formula & space group & case & method & remark & result \\
\hline
corundum (Al2O3) & - & Cl(O)-Si(Al) associate, charge +1, spin 1/2, about C1 symmetry, nucleus: O with 1 Si at 1.68 Å and 3 Al at 1.88 to 2.12 Å, 1.68 Å from the atom with the most spin & PBEsol on HSE06 geometries & this charge is never the stable one & isotropic ¹⁷O hyperfine coupling a -101 MHz; axial ¹⁷O hyperfine coupling b (A∥ = a + 2b) -8.11 MHz; quadrupole coupling eQVzz/h of ¹⁷O -2.61 MHz; net spin on the atom (in its Voronoi cell) 0.056 electrons \\
ferroelectric orthorhombic HfO2 & - & C(O)-Mg(Hf) associate, charge +1, spin 1/2, on the O site with 3 Hf at a mean 2.10 Å, about C1 symmetry, nucleus: O with 1 C at 1.41 Å, 2 Hf at 2.16 to 2.32 Å and 1 Mg at 2.34 Å, 1.41 Å from the atom with the most spin & r2SCAN on HSE06 geometries & the electron may be partly the host's own; in a test radical the isotropic part was over 25% off the all-electron value & isotropic ¹⁷O hyperfine coupling a -21.3 MHz; axial ¹⁷O hyperfine coupling b (A∥ = a + 2b) -13.3 MHz \\
monoclinic O2Zr & P21/c & Cl(O)-O(i) associate, charge -2, spin 1/2, on the O site with 3 Zr at a mean 2.09 Å, about C1 symmetry, nucleus: O with 4 Zr at 2.13 to 2.23 Å, 2.16 Å from the atom with the most spin & PBEsol on HSE06 geometries & - & isotropic ¹⁷O hyperfine coupling a 1.84 MHz; axial ¹⁷O hyperfine coupling b (A∥ = a + 2b) -2.50 MHz; quadrupole coupling eQVzz/h of ¹⁷O -0.86 MHz; net spin on the atom (in its Voronoi cell) 0.034 electrons \\